DFT results

At the r2SCAN+rVV10 level, orthorhombic VNi<sub>3</sub>P<sub>3</sub> in Pmn2<sub>1</sub> shows a theoretical E<sub>g</sub> of 0.00 eV.
According to SCAN, Ca5Te4Se in I4/m has a theoretical E<sub>g</sub> of 2.01 eV.